First-principles data

single Ir-for-Al substitution in the surface plane of CoAl(110) with mixed Al/Co termination by RPBE on rescaled rev-vdW-DF2 geometries (remark: the same calculation in rev-vdW-DF2 missed its lab check on pure metals) → E_f(Ir_Al) with respect to solid Ir and Al 1.50 eV, segregation energy E_seg with respect to the same type of site at a depth of 4.1 Å (negative if this site is favoured) -0.66 eV
the reaction CH3NN* → CH2NN* + H* on Pt(111) by RPBE//rev-vdW-DF2 → intrinsic activation energy of the surface step, from the adsorbed reactant 1.41 eV
bare β-Mo2N-type tetragonal W2N(001), ordered monolayer of the thiol C8H18S (R-SH → RS* + ½ H2, R = octyl), 3.64 molecules/nm², 2 per cell by rev-vdW-DF2 → total number of gauche linkages in the tails 0 per cell, average number of bonds anchoring the adsorbate to the surface 2 per molecule, bond length ⟨r(S_mol–W_surf)⟩ 2.54 Å
SiO2 layer on Si(001) (model no. 3), Si dangling bond (backed by three Si, a centre of the Pb family) with added O near the interface, z = 0.9 Å into Si, with z = 0 at interface 1 by HSE06 hybrid DFT (remark: one site in one model; shallow levels aren't counted; a lower structure may be missing; the passivant also bonds to other atoms; includes a wider rearrangement of the stack; its rebonding leaves an atom further out short of a bond) → most stable defect charge state with the Fermi energy at the top of the silicon valence band 1 e, stable charge state with the Fermi level at the conduction band minimum of Si 0.00 e
amorphous Ga-Zn-O with Ga:Zn = 2:1, O atom (bonded to 2 Ga and 1 Zn; to 2 Ga and 2 Zn without the defect; 2.45 Å from the defect) at an O vacancy holding two H (charge +2; as one H on metal and a hydroxyl; the missing O was bonded to 2 Ga and 2 Zn; nearest metals Ga at 1.7 Å, Ga at 2.3 Å, Zn at 2.4 Å, Zn at 2.5 Å and Ga at 3.5 Å) by HSE06 on r2SCAN geometries (remark: such values missed their lab check; a learned potential made the glass) → oxygen-17 quadrupolar coupling C_Q 5.42 MHz
adsorbed Pb monomer on clean α-Al2O3(0001) by rev-vdW-DF2 (remark: the same calculation in r2SCAN+rVV10 missed its lab check on metal adatoms) → adsorption energy relative to the free atom (negative = bound) -1.805 eV
self-trapped holes (a peroxide at charge +2) in amorphous InGaZnO4 (cooled at 270 K/ps), Fermi level at the conduction band minimum, against the perfect film by HSE06 hybrid DFT (remark: a learned potential made the glass; not checked against measurements, and a related check on crystals missed) → site-to-site scatter (1σ) in formation energy at the VBM, charge +2 0.38 eV
β-Si3N4(0001) (6.0 NH2/nm², 6.0 NH/nm²), C atom (in a molecule with no bond to the surface; bonded to H, C and 2 Co) of intact adsorbed dicobalt hexacarbonyl tert-butylacetylene, surface coverage 0.67 nm⁻² by r2SCAN ΔSCF on r2SCAN+rVV10 geometries (remark: not checked against measurements) → initial-state part of the C 1s shift (relative to C bonded to H, C and 2 Co in gaseous CCTBA) -0.34 eV
reaction Ti(C6H6)2* → Ti(cyclo[CCHCHCHCHCH])(C6H6)* + H* on Si-terminated C54-TiSi2(111) precovered with 3.9 N(CH3)2 per nm², A = 1.82 nm² by RPBE//rev-vdW-DF2 (remark: the surface itself rearranges; the layer rearranges into a higher form than its reference, and a lower one may exist; the search may have missed a lower arrangement of the layer) → apparent activation barrier, referenced to the gas-phase reactant 3.89 eV
MoN (Pnma), Bi on Mo's site by r2SCAN meta-GGA → q_Bader(Bi) 1.34 e, μ(Bi) 0 μ_B, relaxation volume 11.7 Å^3, d_min(Bi-N) 2.35 Å, d_min(Bi-Mo) 2.83 Å
W2C (tungsten semicarbide) (No. 162), Na diffusion by exchange with a vacancy, substituting for W, as a complex with a vacant W site by RPBE on r2SCAN geometries (remark: not checked against measurements; activation energies built on it missed their lab check) → 3D migration barrier 3.54 eV, highest saddle-point energy for solute jumps, relative to the most stable solute–vacancy pair 3.38 eV
lattice diffusion of Si in W by r2SCAN meta-GGA (remark: this method missed its lab check) → Si–V pair migration energy (W sites) 2.02 eV
HfO2:Mg (6.25 cat%) in the monoclinic P21/c phase with compensating V_O on 3.12% of sites, epitaxial constraint: polar phase (001), biaxial strain -2%, orientation of lowest energy for this phase, 1 SQS, Hf30Mg2O62 by r2SCAN meta-GGA (remark: not checked against measurements) → relative energy with respect to the ferroelectric Pca2_1 film -51.8 meV per formula unit
(2×1)-reconstructed Ge(100) surface with each dimer atom capped by a single H, band of the Ge-N stretch of N bonded to two C and Ge (mixed with the motion of the slab's own bonds; the lower in wavenumber of 2 such; one mode per cell) at the reacting site after the step Ge-H* + Hf(NEtMe)4 → Ge-NEtMe* + HfH(NEtMe)3, simulation cell of 1.3 nm² by rev-vdW-DF2 (remark: the product may have lower forms) → harm. freq. 329 cm-1
amorphous In-Zn-O with In:Zn = 5:1, In atom (bonded to 6 O at 2.11 to 2.29 Å), pristine structure from quench run 6 by LAK on r2SCAN geometries (remark: such values missed their lab check, which had only other elements; a learned potential made the glass) → ¹¹⁵In NQCC (C_Q) -191 MHz
molybdenite (molybdenum(IV) sulfide) (No. 194), C_{S}-Se_{S} pair, polytype 2H, measured unit-cell dimensions, charge q = 0 by r2SCAN meta-GGA (remark: such values missed their lab check, which had only other elements) → initial-state Mo 3d BE shift vs. the perfect crystal (avg. of 3 atoms, 1.9 Å from defect center) -0.24 eV, initial-state S 2p BE shift vs. the perfect crystal (avg. of 6 atoms, 3.4 Å from defect center) -0.05 eV, initial-state Mo 3d BE shift vs. the perfect crystal (avg. of 3 atoms, 3.7 Å from defect center) -0.06 eV, initial-state S 2p BE shift vs. the perfect crystal (avg. of 5 atoms, 3.7 Å from defect center) -0.05 eV
the reaction 2 Ni(iPr-amd)2(g) + 7 Al(CH3)3(g) → Ni2Al3(s) + 4 Al(iPr-amd)(CH3)2(g) + 13/3 CH3CCH(g) + 65/6 H2(g), iPr-amd: N,N'-diisopropylacetamidinate by ωB97M-V with measured sublimation enthalpies and rev-vdW-DF2's formation energy of the solid (remark: this method missed its lab check) → ΔrH(298 K) -0.27 eV
amorphous Ga-Zn-O with Ga:Zn = 1:2, O atom (bonded to 2 Ga and 1 Zn at 1.89 to 1.97 Å), pristine structure from quench run 5 by r2SCAN with semicore states (remark: such values missed their lab check; a learned potential made the glass) → oxygen-17 quadrupolar coupling C_Q 4.19 MHz
CCHCHCHCHC* + O* -> CCHCHCHCC* + OH* on Ir (100) by harmonic transition-state theory on optB88-vdW//rev-vdW-DF2 (remark: the same calculation in rev-vdW-DF2 missed its lab check on barriers) → log10 of the site-normalized forward rate constant in s⁻¹ at unit coverages, 200 °C 1.9, log10 of the site-normalized forward rate constant in s⁻¹ at unit coverages, 300 °C 4.0, log10 of the site-normalized forward rate constant in s⁻¹ at unit coverages, 400 °C 5.5, log10(k_rev/s⁻¹) at 300 °C, per site at unit coverages 1.0
hexagonal La2O3 (P-3m1), N on O's site next to Zr on La's site, charge +1, spin 1/2, on the O site with 6 La at a mean 2.73 Å, about C1 symmetry, nucleus: N with 1 Zr at 2.34 Å, 5 La at 2.64 to 3.26 Å and 1 O at 2.65 Å, part of the defect and with the most spin by PBEsol on HSE06 geometries (remark: this charge is never the stable one) → ¹⁴N Fermi contact hyperfine constant 15.8 MHz, ¹⁴N dipolar HFCC A_dip (A∥ = A_iso + 2A_dip) 31.9 MHz, CQ(¹⁴N) 5.10 MHz, Voronoi spin population of the atom 0.775 electrons
CH3OH* on Mo(321) at an acac precoverage of 1.8 nm⁻², 1.67 nm² cell, acac: acetylacetonate by optB88-vdW//rev-vdW-DF2 (remark: the same calculation in rev-vdW-DF2 missed its lab check on clean surfaces; the layer has a lower arrangement that the search missed; the clean surface's cell may differ in width) → ΔΔE_ads vs. clean surface (positive = weaker binding) -0.07 eV
amorphous Ga-Zn-O with Ga:Zn = 1:1, Zn atom (bonded to 4 O; 3.80 Å from the defect) at an O vacancy (charge 0; the missing O was bonded to 2 Ga and 1 Zn; nearest metals Ga at 1.5 Å, Ga at 1.7 Å, Ga at 3.5 Å, Ga at 3.6 Å and Zn at 3.6 Å) by LAK on r2SCAN geometries (remark: such values missed their lab check; a learned potential made the glass; includes a lasting rearrangement of the glass) → nuclear quadrupole coupling constant C_Q of ⁶⁷Zn 14.4 MHz
LaF3(0001) surface, ligand transfer F* + B(CH3)3 → CH3* + BF(CH3)2, which hands CH3 to a top La atom (originally bonded to 9 F), cell area 1.33 nm² by r2SCAN+rVV10 (remark: the saddle covers only a later part of the step) → ΔZPE of activation from the adsorbed state -0.07 eV, ΔZPE of the transition state relative to the separated reactants 0.03 eV
Ge-Si bond oxidation by H2O2 + HCl in water (SiGe, cluster model GeH3-SiH3), 1 mol dm⁻³ preassociated etchant, 3 further water molecules treated explicitly, oxidation in one elementary step by PBE0-D3(BJ)/SMD//B3LYP-D4 (remark: this method missed its lab check) → Gibbs energy change ΔG for forming the prereaction complex from the separated reactants at 25 °C 30.9 kJ mol⁻¹, Gibbs energy of the transition state relative to the separated reactants (Ge-O forms, Si-O forms, Ge-Si breaks, O-O breaks and 2 H transfers, 25 °C) 130.2 kJ mol⁻¹, free energy of the product complex with respect to the isolated reactants at 25 °C -392.5 kJ mol⁻¹